DFT results

crystal  space group  system  theory  remark  result
Ge2CO6  C222  fixed Si2CO6 cell  DFT-LDA  doubtful  hole mass (harmonic mean over directions) 2.151 m_e
argutite (germania)  -  -  DFT (r2SCAN)  -  hole mass (harmonic mean over directions) 1.293 m_e
BaCaZr2O6  P4/mmm  on the lattice of SrCaZr2O6  DFT (PBEsol)  doubtful  hole mass (harmonic mean over directions) 1.216 m_e
InGaAl2O6  R3  +2.4% uniaxial strain along [0001], other dimensions held  DFT (PBEsol)  -  hole mass (harmonic mean over directions) 1.628 m_e; energy relative to the unstrained cell 5.119 meV/atom; uniaxial stress, positive in tension 7.470 GPa
ordered GaP0.125As0.75Sb0.125  Pmm2  +2% (001) biaxial strain  DFT (PBEsol)  doubtful: the gap is so narrow that the bands may be inverted  hole mass (harmonic mean over directions) 0.041 m_e
ordered Mg0.5Cd0.5SnO3  R3  +2% biaxial strain in (0001), no Poisson relaxation  DFT (PBE)  -  hole mass (harmonic mean over directions) 2.489 m_e; mean in-plane stress, positive in tension 6.859 GPa
KThCuS3  Cmcm  -  DFT (r2SCAN)  doubtful  hole mass (harmonic mean over directions) 1.089 m_e
CdPbSSe  R3m  +1% (11-20) biaxial strain  DFT (PBEsol)  -  hole mass (harmonic mean over directions) 0.412 m_e; energy relative to the unstrained cell 1.259 meV/atom; mean in-plane stress, positive in tension 0.933 GPa
ordered Ge0.5Si0.5O2  I41md  -  DFT (PBEsol)  -  hole mass (harmonic mean over directions) 1.254 m_e
orthorhombic zinc silicon nitride  -  -  DFT-LDA  doubtful  hole mass (harmonic mean over directions) 1.211 m_e
CdF2  P42/mnm  -  DFT (PBEsol)  doubtful  hole mass (harmonic mean over directions) 2.448 m_e
WMoS4  P-6m2  -  LDA (VWN)  -  hole mass (harmonic mean over directions) 0.668 m_e